Computed values

1. hexagonal Co6ZnGaSn4 (P6/mmm, hexagonal): DFT (PBEsol) density of states within about 0.4 eV of the Fermi energy 1.056 states/eV per atom, spin polarisation in the vicinity of the Fermi level -48.28 %, highest spin moment of any atom 0.751 Bohr magnetons
2. orthorhombic Y2ZrScP2 (Immm, orthorhombic): DFT (r2SCAN) density of states within about 0.4 eV of the Fermi energy 0.968 states/eV per atom, maximum zone-centre vibrational frequency of the computational cell 280.8 cm-1, energy relative to the composition-weighted average of YScP and YZrP in their I4/mmm forms 26.66 meV atom⁻¹
3. Ta7NbPt4 (I4mm): optB88-vdW density of states within about 0.4 eV of the Fermi energy 0.788 states/eV per atom
4. La2PdPtIn2Ga4 (C222): r2SCAN+D3(BJ) density of states within about 0.4 eV of the Fermi energy 0.434 states/eV per atom, energy relative to the composition-weighted average of LaPdInGa2 and LaPtInGa2 in their I-4m2 forms -0.662 meV atom⁻¹
5. orthorhombic BaMnNiAs2 (F222, orthorhombic): DFT-LDA density of states within about 0.4 eV of the Fermi energy 0.798 states/eV per atom, spin polarisation in the vicinity of the Fermi level 11.54 %, highest spin moment of any atom 2.545 Bohr magnetons
6. rhombohedral Ti2Nb2Ru (R-3m, rhombohedral): hybrid DFT (HSE06) density of states within about 0.4 eV of the Fermi energy 0.761 states/eV per atom, Hill-averaged shear modulus GH 58.96 GPa, aggregate Young's modulus Y (VRH) 159.3 GPa, single-crystal elastic constant C11 247.6 GPa, single-crystal elastic constant C12 126.3 GPa, single-crystal elastic constant C13 144.6 GPa
7. tetragonal ordered Hf0.5Zr0.5TaV2Ge2 (I4mm, tetragonal): SCAN+rVV10 density of states within about 0.4 eV of the Fermi energy 0.431 states/eV per atom
8. tetragonal BaAlGa2Si (I4mm, tetragonal): DFT (PBEsol) density of states within about 0.4 eV of the Fermi energy 0.289 states/eV per atom, Hill-averaged shear modulus GH 39.70 GPa, aggregate Young's modulus Y (VRH) 97.61 GPa, single-crystal elastic constant C11 95.96 GPa, single-crystal elastic constant C12 45.39 GPa, single-crystal elastic constant C13 36.12 GPa
9. delta-TiN: WC density of states within about 0.4 eV of the Fermi energy 0.406 states/eV per atom
10. tetragonal ordered MnCo2In1.5Ga1.5 (I4/mmm, tetragonal): vdW-DF-cx density of states within about 0.4 eV of the Fermi energy 0.657 states/eV per atom, spin polarisation in the vicinity of the Fermi level -12.02 %, highest spin moment of any atom 2.798 Bohr magnetons
11. tetragonal ordered Hf0.75Zr0.25GeSb (I4mm, tetragonal), at 3 GPa: DFT (r2SCAN) density of states within about 0.4 eV of the Fermi energy 0.312 states/eV per atom
12. ZrTiV4Mo6 (C2/m): hybrid DFT (HSE06) density of states within about 0.4 eV of the Fermi energy 0.812 states/eV per atom, maximum zone-centre vibrational frequency of the computational cell 290.4 cm-1, energy relative to the composition-weighted average of TiV2Mo3 and ZrV2Mo3 in their Cmmm forms 7.594 meV atom⁻¹
13. AuF2 (Cmce): vdW-DF2 density of states within about 0.4 eV of the Fermi energy 0.484 states/eV per atom
14. rhombohedral SrY2Al9 (R-3m, rhombohedral), fixed LaY2Al9 cell: DFT-LDA density of states within about 0.4 eV of the Fermi energy 0.460 states/eV per atom
15. trigonal BaSi2 (P-3m1, trigonal): DFT (r2SCAN) density of states within about 0.4 eV of the Fermi energy 0.281 states/eV per atom, Hill-averaged shear modulus GH 42.25 GPa, aggregate Young's modulus Y (VRH) 100.9 GPa, single-crystal elastic constant C11 123.9 GPa, single-crystal elastic constant C12 32.18 GPa, single-crystal elastic constant C13 26.85 GPa
16. monoclinic Cu10InSn (C2/m, monoclinic), ε_biax = -0.8% in the (010) plane: hybrid DFT (HSE06) density of states within about 0.4 eV of the Fermi energy 0.215 states/eV per atom, E(ε) − E(0) 0.773 meV atom⁻¹, half-trace of the in-plane stress tensor (compression negative) -0.977 GPa